Computed values

## single Mn atom adsorbed at a close-packed step of Ni(100)
RPBE results
minimum Ni distance at the step's foot: 2.47 Å
atoms-in-molecules (Bader) charge at the step foot: 0.54 e
absolute value of the Hirshfeld magnetic moment at the step's foot: 4.17 Bohr magnetons

## a single Co adatom on bare NiAl(110)
r2SCAN+rVV10 results
nearest Ni neighbor distance at the minimum-energy binding site: 2.31 Å
adatom height at the lowest-energy site, relative to the outermost atom of the clean surface: 1.51 Å
Bader charge in the ground-state adsorption site: -0.34 e
magnitude of the Hirshfeld atomic spin population N↑ − N↓ of the adatom at the minimum-energy site: 2.01 Bohr magnetons